DFT results

| Compound | Symmetry | Case | Functional | Remark | Mean electron effective mass [m_e] |
|---|---|---|---|---|---|
| Sn5MgO6 | No. 99 | - | optB88-vdW | - | 0.39 |
| Ba3ZrHf2O9 | No. 123 | uniaxial strain ε = -1.5% along [001] | revPBE | - | 0.49 |
| Mg2TiGeO6 | No. 146 | (0001) biaxial strain, ε = +1% | BLYP | - | 1.26 |
| W3MoS7Te | - | two-dimensional structure, biaxially strained in plane by -2.4% | PW91 | doubtful | 0.75 |